Formula & Space group & Case & Method & Result \\
\hline
ScCu4Al & No. 216 & Si on the Al site (Si_{Al}), 1/4 substitution & r2SCAN+SOC & average DOS within approximately ±0.4 eV of the Fermi level 0.261 states/eV per atom \\
Y5ScCu4 & No. 123 & neutral antisite Sc on the Cu sublattice (Sc_{Cu}) (site 1 of 2), 40 atoms per supercell & r2SCAN & average DOS within approximately ±0.4 eV of the Fermi level 0.946 states/eV per atom \\
Ta3Mo4Cr & P4/mmm & Fe substituting for Cr, 1 in 4 & PBEsol & average DOS within approximately ±0.4 eV of the Fermi level 0.614 states/eV per atom; spin polarization ratio near the Fermi energy 5.98 %; cell spin magnetic moment 1.512 μ_B; maximum site-projected spin moment 1.819 μ_B \\
PdZn8 & No. 139 & neutral Zn-site vacancy (V_{Zn}) (next to 2 Pd and 10 Zn), 27 atoms per supercell & HSE06 & average DOS within approximately ±0.4 eV of the Fermi level 0.212 states/eV per atom \\
ScZrSnC & No. 164 & Lu on the Sc site (Lu_{Sc}), 1/8 substitution & r2SCAN+SOC & average DOS within approximately ±0.4 eV of the Fermi level 0.368 states/eV per atom \\
Sc3In2Al & No. 123 & neutral Al-site vacancy (V_{Al}), 24 atoms per supercell & HSE06 & average DOS within approximately ±0.4 eV of the Fermi level 0.608 states/eV per atom \\
AlB2-type YB2 & P6/mmm & V substituting for Y, 1 in 8 & PBEsol & average DOS within approximately ±0.4 eV of the Fermi level 0.328 states/eV per atom \\
NbW4CN4 & No. 156 & - & r2SCAN+D3(BJ)-ATM & average DOS within approximately ±0.4 eV of the Fermi level 0.374 states/eV per atom \\
RuCo2Pt2Al5 & No. 38 & - & PBEsol & average DOS within approximately ±0.4 eV of the Fermi level 0.374 states/eV per atom \\
La2CoIr3 & No. 166 & - & PBEsol & average DOS within approximately ±0.4 eV of the Fermi level 0.972 states/eV per atom; Voigt–Reuss–Hill shear modulus 60.28 GPa; VRH-averaged elastic modulus E 162.6 GPa; max. Γ phonon freq. (computed cell) 212.4 1/cm; ΔE_mix vs. Fd-3m LaIr2 and Fd-3m LaCo2 -26.36 meV per atom; Poisson's ratio (Hill) 0.348 \\
URhSn & No. 189 & neutral Rh-site vacancy (V_{Rh}) (next to 3 Sn and 6 U), 27 atoms per supercell & PBEsol & average DOS within approximately ±0.4 eV of the Fermi level 1.999 states/eV per atom; spin polarization ratio near the Fermi energy 77.04 %; cell spin magnetic moment 19.9 μ_B; maximum site-projected spin moment 1.987 μ_B \\
Sr2Ag4ZnAl3 & No. 115 & Ge on the Al site (Ge_{Al}) (4-fold site), 1/12 substitution & vdW-DF2 & average DOS within approximately ±0.4 eV of the Fermi level 0.523 states/eV per atom \\
BaMgAl3 & No. 119 & - & PBEsol & average DOS within approximately ±0.4 eV of the Fermi level 0.370 states/eV per atom \\
LaPtSi & No. 43 & - & PBEsol & average DOS within approximately ±0.4 eV of the Fermi level 0.679 states/eV per atom \\
MnFeAl12 & No. 38 & neutral H in an interstitial position (H_{i}), 28 atoms per supercell & LDA & average DOS within approximately ±0.4 eV of the Fermi level 0.316 states/eV per atom \\
Mn3FeBC3 & No. 6 & - & r2SCAN & average DOS within approximately ±0.4 eV of the Fermi level 0.443 states/eV per atom; spin polarization ratio near the Fermi energy -22.96 %; Voigt–Reuss–Hill shear modulus 105.2 GPa; VRH-averaged elastic modulus E 264.6 GPa; maximum site-projected spin moment 2.632 μ_B; Poisson's ratio (Hill) 0.257 \\
Hf4CoBi2 & No. 15 & Ir on the Co site (Ir_{Co}), 1/4 substitution & PBEsol & average DOS within approximately ±0.4 eV of the Fermi level 0.738 states/eV per atom \\
FeAl5 & No. 11 & neutral interstitial Fe (Fe_{i}), 36 atoms per supercell & PBEsol & average DOS within approximately ±0.4 eV of the Fermi level 0.449 states/eV per atom \\
Sr2Pt4Ga3As & C222 & neutral Ga vacancy (5-fold site), 30-atom cell & HSE06 & average DOS within approximately ±0.4 eV of the Fermi level 0.271 states/eV per atom \\
Hf2ZrNbS8 & No. 6 & neutral S-site vacancy (V_{S}) (site 1 of 8), 24 atoms per supercell & LDA & average DOS within approximately ±0.4 eV of the Fermi level 0.370 states/eV per atom \\
In4AlN2As3 & No. 1 & - & PBEsol & average DOS within approximately ±0.4 eV of the Fermi level 0.133 states/eV per atom \\
CrAu12In3 & No. 123 & - & PBEsol & average DOS within approximately ±0.4 eV of the Fermi level 0.378 states/eV per atom; spin polarization ratio near the Fermi energy -0.49 %; maximum site-projected spin moment 3.738 μ_B \\
ZrTiMoCu & No. 216 & neutral antisite Ti on the Mo sublattice (Ti_{Mo}), 32 atoms per supercell & r2SCAN+rVV10 & average DOS within approximately ±0.4 eV of the Fermi level 0.779 states/eV per atom \\
SnSeTe & No. 11 & - & HSEsol & average DOS within approximately ±0.4 eV of the Fermi level 0.178 states/eV per atom \\
Ta4AlC3 & No. 194 & Ge on the C site (Ge_{C}) (site 1 of 2), 16.7% Ge-doped & PBEsol & average DOS within approximately ±0.4 eV of the Fermi level 0.438 states/eV per atom \\
Magnéli phase Ti5O9 & - & La on the Ti site (La_{Ti}) (site 6 of 6), 1/10 substitution & r2SCAN+D3(BJ)-ATM & average DOS within approximately ±0.4 eV of the Fermi level 0.411 states/eV per atom; spin polarization ratio near the Fermi energy 54.75 %; cell spin magnetic moment 2.959 μ_B; maximum site-projected spin moment 0.429 μ_B \\
Y2Zn2In & No. 127 & neutral antisite Zn on the In sublattice (Zn_{In}), 30 atoms per supercell & LDA & average DOS within approximately ±0.4 eV of the Fermi level 0.816 states/eV per atom \\
ZrWCoSi2 & No. 119 & neutral Co-site vacancy (V_{Co}), 25 atoms per supercell & AM05 & average DOS within approximately ±0.4 eV of the Fermi level 0.915 states/eV per atom; spin polarization ratio near the Fermi energy -13.47 %; cell spin magnetic moment 5.516 μ_B; maximum site-projected spin moment 0.936 μ_B \\
CuCr2O4 & Fd-3m & neutral O vacancy, 28-atom cell & r2SCAN & average DOS within approximately ±0.4 eV of the Fermi level 0.418 states/eV per atom; spin polarization ratio near the Fermi energy 99.43 %; cell spin magnetic moment 22 μ_B; maximum site-projected spin moment 2.591 μ_B \\
MgRu2B2 & P4/mbm & Pt substituting for Ru, 1 in 12 & r2SCAN & average DOS within approximately ±0.4 eV of the Fermi level 0.327 states/eV per atom \\
ZrAgZnSn & Pmmm & Ta substituting for Zr, 1 in 8 & HSE06 & average DOS within approximately ±0.4 eV of the Fermi level 0.289 states/eV per atom \\
ZrCuGe2 & P4/nmm & As substituting for Ge (4-fold site), 1 in 16 & HSEsol & average DOS within approximately ±0.4 eV of the Fermi level 0.258 states/eV per atom \\